crystal	space group	system	functional	remark	result	experimental value
monoclinic ordered Sb2S1.5Te1.5	Cm, monoclinic	-	MACE-MPA-0+D3(BJ) (machine-learned potential)	without LO-TO splitting	ω_max(Γ) 234 cm-1	-
MgCdTi2O6	R3	neutral Ti-on-Mg antisite, 40-atom cell, from the pure elements	MACE-MPA-0+D3(BJ) (machine-learned potential)	-	defect formation enthalpy ΔH_f -0.19 eV	-
ordered Sb2Se1.5Te0.75S0.75	-	2D sheet	PBE	doubtful	ionization energy 4.91 eV	-
B4N3P	P3m1	(11-20) surface, 6.7 Å film	LDA	doubtful: it includes the strain energy of another functional's geometry	surface energy 0.78 J m⁻²	-
tetragonal LiCoAs	P4/nmm, tetragonal	-	PBE	-	formation enthalpy -0.50 eV/atom	-
tetragonal rutile VO2	-	(001) facet, 4.3-Å-thick slab	PBE	-	mean density of states in a window of roughly ±0.2 eV centred on E_F 0.363 states/eV per atom; spin polarization near E_F 98.80 %; largest local magnetic moment (spin contribution) 0.631 μ_B	-
rhombohedral CuZnSe2	R3m, rhombohedral	-	PBEsol	-	cell volume per atom 21.0 Å³/atom	-
hexagonal ordered Ta0.5Nb0.5SSe	P-6m2, hexagonal	Sb-on-Nb substitution, 1 of 4 replaced	PET-OMat-S (machine-learned potential)	doubtful: it includes the strain energy of another functional's geometry	ΔE_sub 4.14 eV	-
Na4SeSO8	F222	-	LDA	-	density 3.126 g/cm^3; mean NN distance 1.772 Å; a 5.894 Å; b-axis lattice constant 9.740 Å; c 12.25 Å; mean separation ⟨d⟩ between sulfur and its 4 closest neighbors 1.487 Å	-
orthorhombic HfZr2N3	Immm, orthorhombic	(010) facet, 4.5-Å-thick slab	SevenNet-l3i5 (machine-learned potential)	-	surface energy 1.27 J m⁻²	-
InGaAl2N4	Pm	neutral N vacancy (next to 3 Al and 1 Ga), 32-atom cell	LDA	-	computed largest energy gap near the Fermi level 2.139 eV; computed HOMO-LUMO gap 0.000 eV	-
orthorhombic MoAl2	Cmmm, orthorhombic	(010) facet, 12.1-Å-thick slab	r2SCAN	-	computed VBM–CBM gap 0.00 eV	bulk MoAl2 (phase not stated): band gap = 0 eV (metallic, no gap)
trigonal MgCd2Te3	P3m1, trigonal	(11-20) facet, 7.0-Å-thick slab	LDA	-	ionization energy 5.62 eV	-
monoclinic SnMoS4	Cm, monoclinic	2D sheet, N = 2 layers	LDA	-	mean density of states in a window of roughly ±0.2 eV centred on E_F 0.325 states/eV per atom	-
MgZnHf2O6	R3	-	HSE06@PBE	-	computed VBM–CBM gap 6.08 eV	-
SnSSe	Pm	sheet, 2 layers	PBE+D3	-	electron affinity (EA) 5.47 eV	-
monoclinic ordered Hf0.25Ti0.75O2	P2/m, monoclinic	F-on-O substitution (site 2 of 4), with 6.25% fluorine	PBE	-	net spin magnetisation per cell 1 μ_B; largest local magnetic moment (spin contribution) 0.283 μ_B	-
monoclinic YScAlN3	C2/c, monoclinic	-	PET-OMat-S (machine-learned potential)	-	cell volume per atom 11.8 Å³/atom	-
triclinic Mg2B2O5	P-1, triclinic	-	LDA	-	computed largest energy gap near the Fermi level 4.940 eV; computed HOMO-LUMO gap 4.940 eV	-
orthorhombic GeSc2Se3S	Imm2, orthorhombic	-	LDA	doubtful: it includes the strain energy of another functional's geometry	formation enthalpy -1.28 eV/atom	-
monoclinic ordered Ge0.25Si0.75O2	C2, monoclinic	Ga-on-Si substitution (site 1 of 2), 1 of 12 replaced	PBEsol	-	ΔE_sub 5.91 eV	-
triclinic TeSe5	P1, triclinic	neutral Se vacancy (site 2 of 5), 30-atom supercell	PBEsol	-	mean outward displacement of first-shell atoms from the defect site -0.066 Å; greatest distance moved by any host atom 0.162 Å	-
NbSiC2	P3m1	Mo substituting for Nb (site 2 of 2), 1 in 8	LDA	doubtful: it includes the strain energy of another functional's geometry	ΔE_sub 0.46 eV	-
tetragonal YSc2InN4	I-4m2, tetragonal	C-on-N substitution (next to 2 In, 3 Sc and 1 Y), 1 of 16 replaced	LDA	doubtful	net spin magnetisation per cell 0.481 μ_B; largest local magnetic moment (spin contribution) 0.234 μ_B	-
monoclinic ordered CdSe0.25S0.5Te0.25	Pm, monoclinic	-	PBE	-	mean separation ⟨d⟩ between sulfur and its 4 closest neighbors 2.591 Å; mean separation ⟨d⟩ between selenium and its 4 closest neighbors 2.691 Å	-
rhombohedral FeCoSi4	R-3m, rhombohedral	(11-20) facet, 7.6-Å-thick slab	PBE	doubtful	mean density of states in a window of roughly ±0.2 eV centred on E_F 0.664 states/eV per atom	-
rhombohedral Al4Hf3C6	R-3m, rhombohedral	neutral O interstitial, supercell size: 52 atoms, reference: pure elements	MACE-MPA-0 (machine-learned potential)	-	defect formation enthalpy ΔH_f -1.39 eV	-
orthorhombic In2AlPSb2	Imm2, orthorhombic	-	MACE-MPA-0 (machine-learned potential)	-	cell volume per atom 30.1 Å³/atom	-
rhombohedral ScRuFe2O6	R3, rhombohedral	neutral Fe vacancy (3-fold site), 40-atom supercell	PBE	doubtful	net spin magnetisation per cell 2.179 μ_B; largest local magnetic moment (spin contribution) 3.436 μ_B	-
Nb	-	(110) facet, 18.7-Å-thick slab	PBE	-	mean NN distance 2.817 Å; slab thickness between the outermost nuclei 16.15 Å; shortest interatomic distance 2.776 Å	-
monoclinic ordered YSc0.5In0.5N2	C2/m, monoclinic	(010) facet, 5.0-Å-thick slab	PBEsol	-	mean NN distance 2.175 Å; slab thickness between the outermost nuclei 3.340 Å; shortest interatomic distance 2.083 Å	-
NiAs-type IrSn	-	(11-20) facet, 4.0-Å-thick slab	PBE	-	mean NN distance 2.592 Å; slab thickness between the outermost nuclei 2.180 Å; shortest interatomic distance 2.579 Å	-